First-principles data

| formula | system | method | remark | electromechanical coupling factor kt² [%] |
|---|---|---|---|---|
| (Mg, V)-codoped w-AlN with Mg on 25% and V on 12.5% of cation sites | stress-free, one quasi-random Al30Mg12V6N48 cell | HSE06 | the same calculation in r2SCAN+rVV10 missed its lab check | 8.5 |
| wurtzite-type AlN containing Zr at 6.25% of cation sites and charge-balancing cation vacancies at 2.08% of cation sites | (0001) film at -2% biaxial strain, one quasi-random Al44Zr3N48 cell | PBEsol | the same calculation in r2SCAN+rVV10 missed its lab check | 11.7 |
| w-GaN:B with B at 4.17% of cation sites | (0001) film at -1% biaxial strain, one quasi-random Ga46B2N48 cell | r2SCAN+rVV10 | not checked against measurements | 0.9 |
| wurtzite Al0.75Sc0.25N with B on 8.33% of the cation sites | (0001) film at -2% biaxial strain, one quasi-random Al32Sc12B4N48 cell | r2SCAN+rVV10 | this method missed its lab check | 9.0 |
| (Zn, Hf)-codoped w-Al0.75Sc0.25N with Zn on 2.08% and Hf on 2.08% of cation sites | stress-free, one quasi-random Al34Sc12HfZnN48 cell | HSE06 | the same calculation in r2SCAN+rVV10 missed its lab check | 16.2 |
| w-ZnO:Cd with Cd at 8.33% of cation sites | stress-free, one quasi-random Zn44Cd4O48 cell | r2SCAN | not checked against measurements | 8.5 |
| wurtzite-type Al0.67Sc0.33N substituted with calcium on 12.5% of the cation sites and compensating nitrogen vacancies on 4.17% of the nitrogen sites | stress-free, one quasi-random Al26Sc16Ca6N46 cell | r2SCAN+rVV10 | this method missed its lab check; linear only in small strains | 30.8 |
| wurtzite-type Al0.75Sc0.25N substituted with magnesium on 18.8% of the cation sites and compensating nitrogen vacancies on 6.25% of the nitrogen sites | stress-free, one quasi-random Al27Sc12Mg9N45 cell | HSE06 | the same calculation in r2SCAN+rVV10 missed its lab check | 44.9 |
| (Be, Sn)-codoped w-GaN with Be on 16.7% and Sn on 16.7% of cation sites | stress-free, one quasi-random Ga32Be8Sn8N48 cell | PBEsol | not checked against measurements | 1.9 |
| (Li, Hf)-codoped w-GaN with Li on 12.5% and Hf on 25% of cation sites | stress-free, one quasi-random Ga30Hf12Li6N48 cell | PBEsol | not checked against measurements | 24.8 |
| Ca,O-codoped wurtzite Al0.67Sc0.33N with 2.08% of the cation sites occupied by Ca and 2.08% of the anion sites by O | stress-free, one quasi-random Al31Sc16CaN47O cell | PBEsol | the same calculation in r2SCAN+rVV10 missed its lab check | 27.2 |
| wurtzite polymorph of Al0.75Sc0.25N with P substituting for 4.17 of every 100 anions | stress-free, one quasi-random Al36Sc12P2N46 cell | PBEsol | the same calculation in r2SCAN+rVV10 missed its lab check | 13.9 |
| (Be, Si)-codoped w-GaN with Be on 8.33% and Si on 8.33% of cation sites | stress-free, one quasi-random Ga40Be4Si4N48 cell | PBEsol | not checked against measurements | 1.0 |
| (B, Y)-codoped w-AlN with B on 16.7% and Y on 16.7% of cation sites | stress-free, one quasi-random Al32B8Y8N48 cell | PBEsol | the same calculation in r2SCAN+rVV10 missed its lab check | 10.4 |
| w-AlN:Dy with Dy at 25% of cation sites | stress-free, one quasi-random Al36Dy12N48 cell | LDA | the same calculation in r2SCAN+rVV10 missed its lab check | 12.4 |
| (Ca, Ge)-codoped w-GaN with Ca on 8.33% and Ge on 8.33% of cation sites | stress-free, one quasi-random Ga40Ca4Ge4N48 cell | LDA | not checked against measurements | 2.1 |